Calculated properties

| crystal | symmetry | case | theory | IP [eV] |
|---|---|---|---|---|
| (0 1 0) SnSiO4 surface | P2_12_12 | 9.8 Å film | DFT (PBEsol) | 7.14 |
| (1 1 0) chalcopyrite beryllium silicon nitride surface | - | 7.2 Å film | HSE06 hybrid DFT | 6.95 |